Calculated properties

Randomly located oxygen interstitial defects (O_i) in vanadium disilicide (VSi2) (space group No. 180) (concentration of 3.2 per 100 lattice sites, magnetic moments initialized parallel) was studied in r²SCAN on PBEsol geometries (remark: the interstitials may not be on their most stable site; this functional tends to overestimate metals' moments), where its mean size of an atom's magnetic moment equals 0.04 μB and its largest size of an atom's magnetic moment equals 0.83 μB.